Relaxed structures from a DFT study of these cases:
- an N vacancy with added F near the interface of pseudomorphic Al0.25Ga0.75N on GaN(0001)
- an N vacancy near the interface of pseudomorphic Al0.25Ga0.75N on GaN(0001)

They can include metastable forms and reference structures, such as a clean host or a free molecule. Learned potentials proposed many of the starting structures, and made any amorphous part.

A periodic cell (Al20FGa140N160, charge +1), relaxed in r2SCAN:
321
Lattice="12.7344 0 0 0 11.0283 0 0 0 25.7721" pbc="T T T"
N 0.009 1.844 0.723
N 3.192 1.84 0.673
N 6.377 1.841 0.711
N 9.556 1.84 0.669
N 1.598 4.597 0.718
N 4.783 4.596 0.718
N 7.963 4.598 0.723
N 11.152 4.599 0.724
N 0.006 7.355 0.671
N 3.189 7.356 0.715
N 6.372 7.355 0.67
N 9.555 7.358 0.716
N 1.599 10.11 0.717
N 4.779 10.11 0.716
N 7.966 10.113 0.71
N 11.146 10.11 0.719
Ga 1.605 0.923 1.348
Ga 4.778 0.924 1.345
Ga 7.971 0.924 1.346
Ga 11.143 0.924 1.346
Ga 3.19 3.672 1.347
Ga 9.557 3.673 1.347
Ga 1.592 6.439 1.346
Ga 4.785 6.439 1.345
Ga 7.958 6.441 1.348
Ga 11.153 6.442 1.349
Ga 0.006 9.186 1.347
Ga 6.373 9.187 1.344
Ga 0.008 3.68 1.362
Ga 6.372 3.677 1.358
Ga 3.188 9.192 1.358
Ga 9.554 9.193 1.357
N 1.596 0.92 3.298
N 4.777 0.92 3.296
N 7.963 0.92 3.296
N 11.143 0.921 3.297
N 0.002 3.677 3.307
N 3.185 3.674 3.298
N 6.369 3.675 3.304
N 9.553 3.674 3.297
N 1.591 6.435 3.297
N 4.779 6.435 3.296
N 7.959 6.435 3.298
N 11.145 6.436 3.299
N 0.001 9.189 3.298
N 3.185 9.191 3.304
N 6.37 9.189 3.295
N 9.551 9.191 3.304
Ga 0.002 1.837 3.936
Ga 3.186 1.838 3.939
Ga 6.369 1.837 3.936
Ga 9.553 1.838 3.94
Ga 1.594 4.596 3.937
Ga 4.777 4.596 3.935
Ga 7.962 4.595 3.935
Ga 11.143 4.596 3.937
Ga 0.001 7.353 3.94
Ga 3.185 7.351 3.935
Ga 6.368 7.353 3.938
Ga 9.552 7.353 3.937
Ga 1.592 10.11 3.936
Ga 4.778 10.11 3.935
Ga 7.959 10.11 3.936
Ga 11.144 10.11 3.936
N 3.181 1.836 5.89
N 6.366 1.835 5.889
N 9.548 1.836 5.891
N 12.731 1.836 5.889
N 1.589 4.594 5.889
N 4.773 4.593 5.888
N 7.958 4.593 5.888
N 11.14 4.594 5.889
N 3.181 7.35 5.887
N 6.365 7.351 5.889
N 9.549 7.351 5.89
N 12.732 7.35 5.891
N 1.588 10.107 5.888
N 4.774 10.107 5.888
N 7.957 10.108 5.889
N 11.14 10.108 5.889
Ga 1.588 0.917 6.524
Ga 4.773 0.917 6.523
Ga 7.956 0.917 6.525
Ga 11.14 0.917 6.525
Ga 3.18 3.675 6.522
Ga 6.365 3.674 6.523
Ga 9.549 3.674 6.525
Ga 12.731 3.674 6.525
Ga 1.589 6.431 6.524
Ga 4.772 6.431 6.522
Ga 7.957 6.431 6.523
Ga 11.14 6.431 6.525
Ga 3.18 9.188 6.522
Ga 6.365 9.188 6.523
Ga 9.548 9.188 6.525
Ga 12.731 9.188 6.524
N 1.583 0.915 8.477
N 4.769 0.915 8.477
N 7.953 0.914 8.48
N 11.135 0.915 8.479
N 3.175 3.673 8.475
N 6.362 3.672 8.48
N 9.546 3.671 8.479
N 12.727 3.672 8.482
N 1.584 6.429 8.478
N 4.768 6.429 8.475
N 7.954 6.428 8.476
N 11.136 6.428 8.479
N 3.175 9.186 8.477
N 6.361 9.186 8.478
N 9.545 9.186 8.482
N 12.727 9.186 8.479
Ga 3.174 1.835 9.105
Ga 6.36 1.832 9.111
Ga 9.544 1.834 9.112
Ga 12.726 1.833 9.113
Ga 1.585 4.592 9.111
Ga 4.766 4.592 9.106
Ga 7.956 4.591 9.11
Ga 11.135 4.591 9.114
Ga 3.176 7.347 9.109
Ga 6.361 7.345 9.105
Ga 9.545 7.346 9.111
Ga 12.727 7.348 9.111
Ga 1.583 10.105 9.111
Ga 4.768 10.104 9.105
Ga 7.951 10.105 9.112
Ga 11.138 10.107 9.113
N 3.168 1.833 11.058
N 6.356 1.829 11.071
N 9.54 1.831 11.07
N 12.721 1.83 11.072
N 1.583 4.592 11.068
N 4.76 4.591 11.062
N 7.956 4.59 11.068
N 11.13 4.59 11.073
N 3.172 7.343 11.066
N 6.358 7.34 11.06
N 9.543 7.341 11.068
N 12.723 7.347 11.067
N 1.577 10.104 11.069
N 4.764 10.101 11.061
N 7.947 10.102 11.073
N 11.136 10.108 11.07
Ga 1.579 0.913 11.7
Ga 4.755 0.91 11.686
Ga 7.95 0.913 11.702
Ga 11.13 0.914 11.709
Ga 3.172 3.669 11.697
Ga 6.357 3.677 11.678
Ga 9.542 3.667 11.708
Ga 12.725 3.671 11.693
Ga 1.579 6.428 11.702
Ga 4.764 6.427 11.697
Ga 7.949 6.427 11.7
Ga 11.135 6.427 11.706
Ga 3.17 9.183 11.688
Ga 6.351 9.176 11.69
Ga 9.546 9.181 11.685
Ga 12.723 9.183 11.705
N 4.715 0.923 13.646
N 6.354 3.683 13.626
N 12.723 3.671 13.644
N 3.165 9.182 13.638
N 9.548 9.176 13.635
N 1.603 0.929 13.663
N 7.969 0.924 13.677
N 11.095 0.932 13.678
N 3.17 3.634 13.66
N 9.54 3.627 13.677
N 1.548 6.445 13.665
N 4.788 6.441 13.659
N 7.919 6.44 13.665
N 11.163 6.441 13.671
N 6.342 9.133 13.651
N 12.717 9.15 13.67
Ga 6.323 1.845 14.222
Ga 7.941 10.069 14.234
Al 3.162 1.832 14.253
Al 9.536 1.828 14.273
Ga 12.722 1.835 14.277
Ga 1.581 4.591 14.276
Ga 4.759 4.589 14.27
Ga 7.949 4.586 14.276
Ga 11.135 4.587 14.281
Ga 3.17 7.345 14.273
Al 6.351 7.332 14.255
Ga 9.541 7.341 14.277
Al 12.724 7.347 14.265
Ga 1.577 10.102 14.274
Ga 4.757 10.098 14.263
Ga 11.129 10.104 14.285
N 3.159 1.835 16.149
N 9.502 1.806 16.199
N 6.298 1.89 16.175
N 12.723 1.876 16.238
N 1.555 4.576 16.237
N 4.793 4.566 16.232
N 7.922 4.561 16.244
N 11.164 4.566 16.246
N 6.351 7.317 16.15
N 3.173 7.381 16.234
N 9.539 7.38 16.241
N 12.725 7.351 16.163
N 7.959 10.034 16.193
N 1.607 10.086 16.236
N 4.727 10.081 16.228
N 11.094 10.094 16.255
Ga 7.845 0.869 16.633
Ga 1.586 0.915 16.828
Ga 4.731 0.913 16.812
Al 0 3.677 16.838
Ga 3.172 3.661 16.833
Al 6.352 3.672 16.82
Ga 9.543 3.658 16.842
Ga 1.577 6.434 16.838
Ga 4.761 6.419 16.832
Ga 7.943 6.424 16.838
Ga 11.142 6.436 16.83
Ga 6.33 9.138 16.816
Al 3.165 9.18 16.83
Al 9.533 9.183 16.83
Ga 12.722 9.181 16.842
Ga 11.14 0.924 16.855
N 7.408 0.623 18.61
N 0.025 3.695 18.739
N 6.381 3.674 18.725
N 3.162 9.175 18.725
N 9.524 9.206 18.733
N 1.678 0.923 18.787
N 4.717 0.909 18.78
F 8.939 0.9 18.825
N 11.29 0.969 18.824
N 3.189 3.623 18.798
N 9.606 3.698 18.813
N 4.78 6.413 18.794
N 7.925 6.438 18.803
N 1.556 6.457 18.799
N 11.187 6.492 18.792
N 6.27 9.035 18.775
N 12.726 9.164 18.802
Al 3.19 1.832 19.408
Ga 0.141 1.869 19.427
Ga 1.61 4.609 19.412
Ga 4.77 4.583 19.41
Ga 7.969 4.589 19.425
Ga 11.21 4.674 19.415
Al 6.331 7.277 19.409
Al 0.011 7.374 19.408
Ga 3.178 7.352 19.407
Ga 9.552 7.356 19.405
Ga 7.847 9.882 19.432
Ga 1.595 10.101 19.409
Ga 4.738 10.073 19.404
Ga 11.142 10.124 19.418
Ga 6.226 1.909 19.459
Al 9.996 2.077 19.572
N 3.206 1.839 21.295
N 9.611 1.878 21.349
N 6.37 7.345 21.296
N 0.01 7.362 21.296
N 7.988 10.089 21.348
N 0.036 1.891 21.382
N 6.382 1.887 21.374
N 1.578 4.584 21.368
N 4.822 4.573 21.366
N 7.941 4.579 21.376
N 11.198 4.593 21.372
N 3.192 7.392 21.364
N 9.557 7.397 21.362
N 1.632 10.096 21.366
N 4.747 10.09 21.36
N 11.115 10.103 21.372
Ga 1.627 0.922 21.992
Ga 4.776 0.915 21.989
Ga 7.991 0.93 21.954
Ga 11.191 0.916 22.02
Al 0.024 3.691 21.991
Ga 3.196 3.67 21.982
Al 6.38 3.691 21.994
Ga 9.569 3.716 22.025
Ga 1.595 6.444 21.98
Ga 4.782 6.434 21.982
Ga 7.958 6.446 21.981
Ga 11.162 6.457 21.985
Ga 0.011 9.188 21.98
Al 3.187 9.189 21.977
Ga 6.356 9.174 21.988
Al 9.56 9.196 21.975
N 1.642 0.942 23.938
N 4.754 0.941 23.932
N 8.011 0.945 23.907
N 3.194 3.638 23.932
N 0.01 3.684 23.876
N 6.379 3.681 23.875
N 1.564 6.458 23.931
N 4.817 6.455 23.931
N 7.932 6.459 23.931
N 11.185 6.463 23.933
N 0.008 9.155 23.931
N 3.191 9.193 23.866
N 6.373 9.153 23.93
N 9.557 9.198 23.862
N 11.128 0.943 23.951
N 9.563 3.651 23.955
Ga 6.383 1.845 24.537
Al 9.563 1.844 24.549
Ga 1.601 4.599 24.544
Ga 4.787 4.596 24.545
Ga 3.191 7.36 24.541
Al 6.373 7.354 24.55
Ga 9.557 7.364 24.542
Ga 1.605 10.109 24.544
Ga 4.776 10.108 24.544
Ga 7.971 10.113 24.535
Ga 11.147 10.106 24.548
Al 3.197 1.842 24.554
Ga 0.02 1.852 24.553
Ga 7.961 4.604 24.554
Ga 11.163 4.606 24.554
Al 0.009 7.358 24.55

A periodic cell (Al20FGa140N160, charge -1), relaxed in r2SCAN:
321
Lattice="12.7344 0 0 0 11.0283 0 0 0 25.7721" pbc="T T T"
N 3.179 1.84 0.666
N 6.36 1.843 0.714
N 9.546 1.843 0.666
N 12.732 1.843 0.714
N 1.587 4.595 0.713
N 4.771 4.595 0.713
N 7.948 4.6 0.722
N 11.144 4.6 0.722
N 3.179 7.356 0.715
N 6.36 7.351 0.676
N 9.546 7.356 0.714
N 12.732 7.351 0.676
N 1.592 10.112 0.72
N 4.766 10.112 0.72
N 7.954 10.11 0.711
N 11.138 10.11 0.711
Ga 1.593 0.925 1.334
Ga 4.765 0.925 1.334
Ga 7.96 0.924 1.326
Ga 11.132 0.924 1.326
Ga 3.179 3.671 1.332
Ga 6.361 3.678 1.347
Ga 9.546 3.674 1.329
Ga 12.731 3.678 1.347
Ga 1.584 6.436 1.335
Ga 4.774 6.436 1.335
Ga 7.95 6.44 1.337
Ga 11.142 6.44 1.337
Ga 3.179 9.191 1.349
Ga 6.362 9.187 1.33
Ga 9.546 9.194 1.339
Ga 12.73 9.187 1.33
N 1.59 0.922 3.293
N 4.769 0.922 3.293
N 7.956 0.922 3.288
N 11.136 0.922 3.288
N 3.179 3.675 3.291
N 6.362 3.678 3.3
N 9.546 3.676 3.29
N 12.731 3.678 3.3
N 1.586 6.435 3.293
N 4.772 6.435 3.293
N 7.953 6.437 3.295
N 11.139 6.437 3.295
N 3.179 9.191 3.302
N 6.362 9.19 3.291
N 9.546 9.192 3.296
N 12.73 9.19 3.291
Ga 3.179 1.84 3.93
Ga 6.364 1.838 3.924
Ga 9.546 1.84 3.924
Ga 12.729 1.838 3.924
Ga 1.589 4.596 3.926
Ga 4.77 4.596 3.926
Ga 7.956 4.597 3.924
Ga 11.137 4.597 3.924
Ga 3.179 7.352 3.927
Ga 6.362 7.354 3.928
Ga 9.546 7.355 3.926
Ga 12.73 7.354 3.928
Ga 1.586 10.111 3.925
Ga 4.772 10.111 3.925
Ga 7.954 10.112 3.922
Ga 11.139 10.112 3.922
N 3.179 1.839 5.884
N 6.363 1.838 5.88
N 9.547 1.839 5.88
N 12.73 1.838 5.88
N 1.588 4.596 5.882
N 4.771 4.596 5.882
N 7.955 4.596 5.88
N 11.138 4.596 5.88
N 3.179 7.352 5.882
N 6.362 7.353 5.883
N 9.547 7.353 5.881
N 12.731 7.353 5.883
N 1.587 10.11 5.881
N 4.772 10.11 5.881
N 7.954 10.11 5.879
N 11.139 10.11 5.879
Ga 1.587 0.919 6.516
Ga 4.772 0.919 6.516
Ga 7.955 0.919 6.515
Ga 11.138 0.919 6.515
Ga 3.179 3.677 6.517
Ga 6.363 3.677 6.516
Ga 9.546 3.677 6.514
Ga 12.73 3.677 6.516
Ga 1.588 6.434 6.517
Ga 4.771 6.434 6.517
Ga 7.955 6.434 6.516
Ga 11.138 6.434 6.516
Ga 3.179 9.191 6.516
Ga 6.363 9.191 6.516
Ga 9.546 9.192 6.515
Ga 12.73 9.192 6.516
N 1.587 0.918 8.469
N 4.771 0.918 8.469
N 7.954 0.919 8.468
N 11.139 0.919 8.468
N 3.179 3.677 8.469
N 6.362 3.676 8.471
N 9.546 3.676 8.467
N 12.73 3.676 8.471
N 1.588 6.433 8.47
N 4.771 6.433 8.47
N 7.954 6.433 8.468
N 11.138 6.433 8.468
N 3.179 9.19 8.471
N 6.363 9.19 8.469
N 9.546 9.19 8.471
N 12.73 9.19 8.468
Ga 3.179 1.838 9.105
Ga 6.363 1.837 9.107
Ga 9.546 1.838 9.104
Ga 12.73 1.837 9.107
Ga 1.589 4.596 9.108
Ga 4.77 4.596 9.109
Ga 7.956 4.596 9.106
Ga 11.137 4.596 9.106
Ga 3.179 7.351 9.11
Ga 6.363 7.352 9.106
Ga 9.546 7.35 9.108
Ga 12.73 7.352 9.106
Ga 1.587 10.109 9.107
Ga 4.772 10.109 9.107
Ga 7.953 10.11 9.107
Ga 11.14 10.11 9.107
N 3.179 1.838 11.053
N 6.362 1.835 11.059
N 9.546 1.837 11.052
N 12.731 1.835 11.059
N 1.591 4.597 11.06
N 4.768 4.597 11.06
N 7.957 4.595 11.057
N 11.135 4.595 11.057
N 3.179 7.349 11.062
N 9.546 7.346 11.059
N 6.362 7.35 11.055
N 12.73 7.35 11.055
N 1.586 10.108 11.059
N 4.773 10.108 11.059
N 7.951 10.109 11.058
N 11.141 10.108 11.058
Ga 1.59 0.918 11.7
Ga 4.768 0.918 11.7
Ga 7.955 0.919 11.7
Ga 11.137 0.919 11.7
Ga 3.179 3.674 11.704
Ga 6.363 3.677 11.69
Ga 9.546 3.674 11.701
Ga 12.729 3.677 11.69
Ga 1.586 6.434 11.706
Ga 4.772 6.434 11.706
Ga 7.952 6.431 11.703
Ga 11.141 6.431 11.703
Ga 3.179 9.189 11.694
Ga 6.362 9.186 11.703
Ga 9.546 9.188 11.689
Ga 12.73 9.186 11.703
N 6.362 3.68 13.629
N 12.73 3.68 13.629
N 3.179 9.189 13.636
N 9.546 9.185 13.629
N 1.622 0.933 13.651
N 4.736 0.933 13.651
N 7.983 0.936 13.651
N 11.11 0.935 13.651
N 3.179 3.639 13.658
N 9.546 3.639 13.653
N 7.92 6.445 13.656
N 11.172 6.445 13.656
N 1.557 6.45 13.66
N 4.801 6.451 13.66
N 6.36 9.15 13.656
N 12.732 9.15 13.655
Ga 0.002 1.841 14.268
Al 3.179 1.836 14.266
Ga 6.356 1.841 14.268
Al 9.546 1.836 14.261
Ga 1.587 4.594 14.283
Ga 4.771 4.595 14.283
Ga 7.956 4.59 14.286
Ga 11.136 4.59 14.286
Al 6.364 7.349 14.27
Ga 9.546 7.344 14.274
Al 12.729 7.349 14.27
Ga 3.179 7.353 14.285
Ga 1.587 10.108 14.282
Ga 4.771 10.107 14.282
Ga 7.954 10.105 14.276
Ga 11.138 10.105 14.276
N 9.546 1.832 16.141
N 3.179 1.839 16.155
N 0.016 1.884 16.206
N 6.342 1.884 16.206
N 1.559 4.581 16.233
N 4.799 4.581 16.233
N 7.926 4.566 16.237
N 11.167 4.567 16.237
N 6.364 7.347 16.159
N 12.729 7.347 16.159
N 3.179 7.39 16.236
N 9.546 7.367 16.215
N 1.618 10.09 16.233
N 4.74 10.09 16.233
N 7.984 10.086 16.218
N 11.109 10.085 16.218
Ga 1.594 0.923 16.842
Ga 4.763 0.923 16.842
Ga 7.942 0.93 16.817
Ga 11.15 0.929 16.817
Ga 3.179 3.667 16.845
Al 6.359 3.675 16.839
Al 12.733 3.675 16.839
Ga 1.581 6.438 16.847
Ga 4.777 6.438 16.847
Ga 7.95 6.427 16.849
Ga 11.142 6.427 16.849
Al 3.179 9.192 16.842
Ga 6.367 9.181 16.847
Al 9.546 9.172 16.823
Ga 12.725 9.181 16.847
Ga 9.546 3.645 16.865
N 7.889 0.973 18.722
N 11.203 0.973 18.722
N 0.01 3.69 18.728
N 6.348 3.69 18.728
N 9.546 9.118 18.68
N 3.179 9.19 18.73
N 1.639 0.934 18.795
N 4.719 0.934 18.795
N 3.179 3.638 18.8
N 9.546 3.597 18.817
N 7.915 6.43 18.802
N 11.177 6.43 18.802
N 1.56 6.453 18.801
N 4.798 6.454 18.801
N 0.008 9.138 18.796
N 6.35 9.138 18.796
Al 9.546 1.742 19.447
Al 3.179 1.836 19.406
Ga 0.019 1.854 19.391
Ga 6.339 1.854 19.391
Ga 1.584 4.596 19.408
Ga 4.773 4.597 19.408
Ga 7.956 4.568 19.413
Ga 11.136 4.568 19.413
Al 6.363 7.346 19.408
Ga 9.546 7.342 19.396
Al 12.73 7.346 19.408
Ga 3.179 7.364 19.409
Ga 1.591 10.104 19.407
Ga 4.767 10.104 19.407
Ga 7.96 10.112 19.404
Ga 11.132 10.112 19.404
F 9.546 0.059 20.131
N 3.179 1.837 21.297
N 0.014 7.345 21.299
N 6.344 7.346 21.299
N -0.001 1.882 21.361
N 6.359 1.882 21.361
N 9.546 1.957 21.392
N 1.559 4.572 21.368
N 4.799 4.572 21.368
N 7.911 4.601 21.375
N 11.181 4.601 21.375
N 3.179 7.389 21.371
N 9.546 7.396 21.364
N 7.904 10.049 21.428
N 11.188 10.049 21.428
N 1.635 10.091 21.368
N 4.723 10.091 21.368
Ga 1.589 0.922 21.965
Ga 4.768 0.922 21.965
Ga 7.968 0.926 21.971
Ga 11.124 0.925 21.971
Ga 3.179 3.662 21.967
Al 6.366 3.679 21.969
Ga 9.546 3.733 22.009
Al 12.726 3.679 21.969
Ga 1.585 6.429 21.971
Ga 4.773 6.429 21.971
Ga 7.942 6.456 21.966
Ga 11.151 6.456 21.966
Ga 0.032 9.167 21.997
Al 3.179 9.191 21.972
Ga 6.326 9.167 21.997
Al 9.546 9.207 21.962
N 1.623 0.94 23.93
N 4.735 0.94 23.93
N 7.985 0.944 23.942
N 11.107 0.944 23.941
N 3.179 3.634 23.929
N 6.363 3.68 23.868
N 12.729 3.68 23.868
N 1.555 6.45 23.933
N 4.803 6.45 23.933
N 7.915 6.465 23.933
N 11.177 6.465 23.933
N 3.179 9.19 23.87
N 9.546 9.195 23.87
N 9.546 3.668 23.968
N 0.014 9.144 23.958
N 6.343 9.144 23.958
Al 3.179 1.838 24.535
Ga 6.362 1.845 24.527
Ga 12.73 1.845 24.527
Al 9.546 1.851 24.529
Ga 1.584 4.591 24.527
Ga 4.773 4.591 24.527
Ga 7.945 4.607 24.538
Ga 11.147 4.607 24.538
Al 0.001 7.352 24.547
Ga 3.179 7.357 24.529
Al 6.357 7.352 24.547
Ga 9.546 7.364 24.525
Ga 1.596 10.111 24.537
Ga 4.761 10.11 24.537
Ga 7.952 10.108 24.519
Ga 11.14 10.108 24.519

A periodic cell (Al20FGa140N160, charge +1), relaxed in r2SCAN:
321
Lattice="12.7344 0 0 0 11.0283 0 0 0 25.7721" pbc="T T T"
N 0.003 1.837 0.721
N 3.186 1.835 0.674
N 6.372 1.836 0.71
N 9.549 1.834 0.664
N 1.593 4.591 0.719
N 4.779 4.592 0.72
N 7.959 4.593 0.725
N 11.147 4.591 0.723
N 0.004 7.35 0.674
N 3.186 7.352 0.717
N 6.369 7.355 0.663
N 9.552 7.356 0.707
N 1.596 10.106 0.717
N 4.779 10.104 0.708
N 7.963 10.108 0.703
N 11.14 10.103 0.708
Ga 1.599 0.919 1.348
Ga 4.774 0.918 1.341
Ga 7.966 0.918 1.343
Ga 11.137 0.917 1.34
Ga 3.186 3.668 1.348
Ga 9.553 3.665 1.346
Ga 1.589 6.434 1.347
Ga 4.784 6.437 1.343
Ga 7.955 6.439 1.341
Ga 11.148 6.437 1.343
Ga 0.001 9.183 1.342
Ga 6.371 9.184 1.342
Ga 0.003 3.674 1.361
Ga 6.369 3.672 1.357
Ga 3.187 9.188 1.354
Ga 9.551 9.189 1.352
N 1.594 0.919 3.299
N 4.775 0.918 3.294
N 7.961 0.918 3.295
N 11.14 0.918 3.293
N 0.001 3.675 3.307
N 3.185 3.672 3.299
N 6.367 3.673 3.304
N 9.551 3.671 3.297
N 1.591 6.433 3.298
N 4.779 6.434 3.296
N 7.957 6.434 3.294
N 11.143 6.434 3.295
N -0.001 9.188 3.295
N 3.185 9.19 3.302
N 6.369 9.188 3.294
N 9.55 9.19 3.3
Ga -0.001 1.835 3.934
Ga 3.185 1.836 3.938
Ga 6.368 1.835 3.936
Ga 9.551 1.836 3.939
Ga 1.593 4.594 3.936
Ga 4.776 4.595 3.935
Ga 7.96 4.595 3.933
Ga 11.141 4.595 3.934
Ga 0 7.352 3.936
Ga 3.185 7.35 3.934
Ga 6.368 7.352 3.937
Ga 9.551 7.352 3.933
Ga 1.591 10.108 3.934
Ga 4.778 10.109 3.935
Ga 7.959 10.109 3.936
Ga 11.143 10.109 3.934
N 3.184 1.836 5.891
N 6.367 1.836 5.89
N 9.549 1.837 5.892
N 12.732 1.836 5.888
N 1.591 4.595 5.888
N 4.775 4.595 5.889
N 7.958 4.595 5.888
N 11.14 4.595 5.888
N -0.001 7.352 5.888
N 3.183 7.352 5.887
N 6.366 7.353 5.889
N 9.549 7.353 5.887
N 1.591 10.108 5.887
N 4.776 10.109 5.889
N 7.957 10.11 5.89
N 11.141 10.109 5.888
Ga 1.59 0.918 6.522
Ga 4.776 0.918 6.526
Ga 7.957 0.918 6.527
Ga 11.141 0.918 6.525
Ga 3.182 3.676 6.522
Ga 6.366 3.675 6.524
Ga 9.55 3.676 6.524
Ga 12.733 3.676 6.521
Ga 1.59 6.433 6.521
Ga 4.774 6.433 6.522
Ga 7.958 6.434 6.521
Ga 11.141 6.434 6.521
Ga 3.182 9.19 6.522
Ga 6.367 9.191 6.526
Ga 9.549 9.191 6.525
Ga 12.733 9.19 6.522
N 1.589 0.919 8.476
N 4.775 0.919 8.484
N 7.956 0.919 8.485
N 11.138 0.92 8.482
N 3.18 3.676 8.476
N 6.364 3.674 8.483
N 9.549 3.676 8.481
N 12.732 3.676 8.477
N 1.588 6.433 8.475
N 4.773 6.434 8.477
N 7.957 6.436 8.476
N 11.139 6.435 8.475
N 3.181 9.191 8.48
N 6.366 9.192 8.482
N 9.546 9.192 8.483
N 12.731 9.191 8.477
Ga 3.179 1.838 9.107
Ga 6.366 1.836 9.119
Ga 9.547 1.838 9.115
Ga 12.732 1.838 9.109
Ga 1.59 4.596 9.109
Ga 4.769 4.596 9.107
Ga 7.957 4.599 9.106
Ga 11.142 4.599 9.107
Ga 3.179 7.351 9.108
Ga 6.365 7.352 9.109
Ga 9.548 7.352 9.111
Ga 12.732 7.353 9.107
Ga 1.587 10.11 9.11
Ga 4.773 10.108 9.113
Ga 7.955 10.111 9.12
Ga 11.141 10.109 9.112
N 3.178 1.837 11.063
N 6.367 1.835 11.087
N 9.544 1.84 11.079
N 12.732 1.837 11.067
N 1.59 4.596 11.067
N 4.765 4.596 11.064
N 7.956 4.605 11.062
N 11.142 4.602 11.064
N 3.176 7.35 11.065
N 6.362 7.352 11.066
N 9.548 7.353 11.068
N 12.732 7.354 11.061
N 1.584 10.112 11.068
N 4.773 10.108 11.073
N 7.951 10.113 11.086
N 11.14 10.11 11.07
Ga 1.587 0.92 11.703
Ga 4.763 0.917 11.696
Ga 7.959 0.917 11.718
Ga 11.144 0.918 11.698
Ga 3.176 3.673 11.7
Ga 6.364 3.689 11.681
Ga 9.549 3.691 11.687
Ga 12.731 3.677 11.69
Ga 1.584 6.434 11.701
Ga 4.766 6.434 11.694
Ga 7.957 6.44 11.705
Ga 11.142 6.44 11.703
Ga 3.174 9.188 11.69
Ga 6.359 9.183 11.707
Ga 9.549 9.188 11.698
Ga 12.73 9.188 11.702
N 6.362 3.698 13.633
N 9.551 3.672 13.644
N 12.731 3.674 13.641
N 3.172 9.189 13.64
N 9.543 9.191 13.648
N 1.615 0.935 13.667
N 4.733 0.933 13.666
N 7.989 0.942 13.73
N 11.114 0.936 13.661
N 3.174 3.634 13.664
N 1.553 6.449 13.665
N 4.787 6.447 13.653
N 7.928 6.458 13.668
N 11.173 6.462 13.662
N 6.354 9.142 13.676
N 12.726 9.157 13.664
Ga 6.331 1.867 14.228
Al 9.584 1.881 14.221
Al 3.17 1.835 14.267
Ga 12.732 1.838 14.284
Ga 1.586 4.595 14.278
Ga 4.755 4.599 14.267
Ga 7.96 4.608 14.275
Ga 11.152 4.612 14.27
Al 6.351 7.328 14.259
Ga 3.171 7.352 14.275
Ga 9.554 7.355 14.301
Al 12.732 7.357 14.267
Ga 1.581 10.108 14.276
Ga 4.761 10.102 14.273
Ga 7.947 10.083 14.282
Ga 11.136 10.108 14.282
N 9.63 1.975 16.113
N 6.319 7.253 16.148
N 3.177 1.823 16.167
N 12.723 1.864 16.246
N 6.304 1.951 16.213
N 1.559 4.571 16.24
N 4.765 4.569 16.228
N 7.927 4.583 16.244
N 11.214 4.603 16.229
N 0.009 7.362 16.163
N 3.167 7.388 16.237
N 7.887 9.746 16.238
N 1.606 10.091 16.234
N 4.706 10.088 16.235
N 11.104 10.093 16.237
N 9.581 7.36 16.256
Ga 7.982 1.268 16.631
Ga 1.583 0.911 16.835
Ga 4.758 0.907 16.833
Ga 11.11 0.912 16.845
Al 0.007 3.666 16.837
Ga 3.165 3.651 16.841
Al 6.332 3.744 16.829
Ga 9.596 3.771 16.841
Ga 1.578 6.431 16.843
Ga 4.732 6.404 16.841
Ga 11.175 6.443 16.85
Ga 7.959 6.452 16.844
Ga 6.223 9.046 16.835
Al 3.148 9.186 16.838
Ga 12.728 9.185 16.843
Al 9.578 9.178 16.907
N 8.296 10.693 17.381
N 0.016 3.649 18.734
N 6.35 3.709 18.727
N 3.177 9.187 18.731
N 1.621 0.917 18.797
N 4.748 0.923 18.797
N 11.085 0.926 18.81
N 3.181 3.615 18.804
N 9.589 3.691 18.803
N 1.564 6.44 18.804
N 4.78 6.431 18.8
N 7.926 6.43 18.808
N 11.226 6.416 18.808
N 9.663 9.014 18.799
N 0.013 9.148 18.803
N 6.292 9.052 18.782
F 8.054 1.431 19.076
Ga 7.987 9.882 19.206
Ga 0.016 1.826 19.413
Al 3.152 1.823 19.41
Ga 1.589 4.584 19.414
Ga 4.738 4.613 19.424
Ga 7.962 4.593 19.425
Ga 11.206 4.601 19.428
Al 0.015 7.35 19.415
Al 6.347 7.289 19.419
Ga 3.174 7.357 19.413
Ga 1.597 10.092 19.417
Ga 4.765 10.075 19.418
Ga 11.147 10.074 19.429
Ga 6.132 2.004 19.515
Al 9.715 1.977 19.501
Ga 9.595 7.247 19.452
N 8 10.109 21.214
N 3.19 1.829 21.294
N 9.585 1.855 21.334
N 0.008 7.348 21.303
N 6.372 7.336 21.3
N 0.01 1.868 21.368
N 6.354 1.884 21.39
N 1.566 4.569 21.37
N 4.81 4.57 21.374
N 7.93 4.562 21.375
N 11.191 4.571 21.382
N 3.187 7.385 21.368
N 9.557 7.357 21.395
N 1.631 10.084 21.372
N 4.745 10.086 21.364
N 11.124 10.09 21.376
Ga 7.98 0.909 21.936
Ga 6.386 9.186 21.933
Al 9.55 9.186 21.928
Ga 1.603 0.912 21.984
Ga 4.753 0.903 22.002
Ga 11.161 0.91 22.002
Al 0.012 3.667 21.988
Ga 3.184 3.661 21.986
Al 6.37 3.692 22.009
Ga 9.563 3.688 22.012
Ga 1.59 6.431 21.982
Ga 4.78 6.437 21.988
Ga 7.954 6.427 21.993
Ga 11.167 6.431 22
Ga 0.009 9.174 21.986
Al 3.186 9.181 21.981
N 9.543 9.193 23.83
N 1.632 0.935 23.933
N 4.743 0.934 23.938
N 7.997 0.933 23.893
N 11.115 0.935 23.941
N 3.188 3.63 23.934
N 9.554 3.639 23.948
N 0.005 3.67 23.875
N 6.371 3.676 23.883
N 1.561 6.448 23.933
N 7.925 6.447 23.938
N 11.185 6.45 23.944
N 4.812 6.45 23.934
N 0.004 9.145 23.935
N 3.188 9.186 23.868
N 6.38 9.151 23.895
Ga 0.007 1.839 24.549
Ga 6.375 1.836 24.535
Al 9.552 1.833 24.541
Ga 1.592 4.589 24.544
Ga 4.779 4.592 24.549
Ga 3.185 7.353 24.543
Al 6.371 7.355 24.539
Ga 9.553 7.361 24.528
Ga 1.6 10.103 24.543
Ga 4.781 10.097 24.533
Ga 7.967 10.105 24.526
Ga 11.135 10.098 24.531
Al 3.185 1.835 24.555
Ga 7.958 4.594 24.557
Ga 11.156 4.591 24.552
Al 0.007 7.349 24.554
